Calculated properties

We ran hybrid DFT (HSE06) on Mg on the Mo site in tetragonal SrMoO4 (1 in 4) and found that its theoretical occupied-unoccupied gap is 2.971 eV, its total spin moment m_s of the cell is 4 μ_B and its largest on-site spin moment is 0.735 μ_B.